When a neutral vacant cobalt site in La2CoCuC (P4/mmm, no. 123) (30-atom supercell) is calculated with SOGGA11, the density of states within about 0.4 eV of the Fermi level is 0.704 states/eV per atom.
We ran r²SCAN on substitutional hafnium (site 1 of 2) in Ti (C2/m, no. 12) (site fraction 1/36) and found that its lattice constant a is 5.087 Å, its lattice constant b is 2.935 Å, its lattice constant c is 7.234 Å, its mean distance from the doped site to its 12 nearest neighbours is 2.951 Å and its change in volume per atom is 0.835 %.
When a neutral vacant indium site (site 2 of 2) in MnPt12In3 (P4/mmm, no. 123) (32-atom supercell) is calculated with r²SCAN, the density of states within about 0.4 eV of the Fermi level is 0.718 states/eV per atom, the spin polarisation near the Fermi level is 5.38 %, the net spin moment of the cell is 8.97 μB and the largest spin moment on one atom is 4.076 μB.
We ran LDA on a (110) slab of Mg2NiAg (P4/mmm, no. 123) (10.8 Å thick film) and found that its density of states within about 0.2 eV of the Fermi level is 0.462 states/eV per atom.
When a substitutional copper impurity at the gold site (next to 9 Au, 1 La and 4 Zn) in LaAu7Zn5 (C2, no. 5) (site fraction 1/14) is calculated with GGA-PBEsol, the density of states within about 0.4 eV of the Fermi level is 0.359 states/eV per atom.
We ran GGA-PBEsol on MoCo2Ni (I-4m2, no. 119) and found that its density of states within about 0.2 eV of the Fermi level is 1.162 states/eV per atom, its mean Fermi velocity is 2.021 10⁵ m/s, its spin polarisation near the Fermi level is -40.43 %, its shear modulus (Hill average) is 127.3 GPa, its Young's modulus (Hill average) is 330.0 GPa and its elastic constant C11 is 379.0 GPa.
When a (11-20) slab of KScS2 (R-3m, no. 166) (5.7 Å thick film) is calculated with HISS, the ionization potential is 5.23 eV.
We ran TPSS on C substituting for As (site 6 of 6) in InAl2As3 (P1) (1 in 12) (remark: doubtful: it includes the strain energy of another functional's geometry) and found that its substitution energy is 2.45 eV.
We ran r2SCAN+rVV10 on a (001) slab of BaAu2SiSe4 (I222, no. 23) (8.2 Å thick film) (remark: doubtful: it includes the strain energy of another functional's geometry) and found that its surface energy is 0.42 J/m2.
We ran HSE06 on MgFeF4 (C2/c, no. 15) and found that its volume is 11.4 Å³/atom.
When a (001) slab of ordered Mg0.5Hg0.5O (C2/c, no. 15) (8.0 Å thick film) is calculated with LDA, the electron affinity is 3.88 eV.
When a neutral vacant cobalt site (next to 12 Co) in Co7Cu (Fm-3m, no. 225) (32-atom supercell) is calculated with r2SCAN+rVV10 (remark: doubtful), the net spin moment of the cell is 50.59 μB.